DFT results

We ran r2SCAN+rVV10 on the etch step (*N)2(*NH)SiCl + HF(g) + HF(g) → (*N)2(*NH)SiF + HCl(g) + HF(g) (HF replacing Cl, with a second HF as the proton's relay) on β-Si3N4(0001) with 6.0 Cl and 6.0 NH per nm² (1.50 nm² cell) and found that its Δμ⊥ per cell (initial surface → TS, outward positive) is 0.06 e Å and its dipole moment change Δμz per cell (z pointing out of the surface, after minus before the step, any volatile product removed) is 0.00 e Å.
When the etch step (*O)3HfF + HF(g) → (*O)2HfF2···*OH (HF adding across the Hf-O back bond; Hf in place of the reacting Si atom) on (101) surface of α-cristobalite SiO2 with a single-silanol density of 4.9 nm⁻² (1.63 nm² cell) is calculated with r2SCAN+rVV10, the Δμz per cell (surface with adsorbed products − initial surface, z pointing out of the surface) is -0.18 e Å.